First-principles data

Crystal & Case & Method & Enthalpy of reaction at 298 K [eV] \\
\hline
the reaction Ni(acac)2(g) + 2 Al(CH3)3(g) → Ni(s) + 2 Al(acac)(CH3)2(g) + C2H2(g) + 2 H2(g) & acac: acetylacetonate & CCSD(T) with measured sublimation enthalpies & -1.67 \\